DFT results

According to r2SCAN+rVV10, calibrated, L12 Pt3Sn has an isomer shift δ(¹¹⁹Sn) of 1.38 mm/s.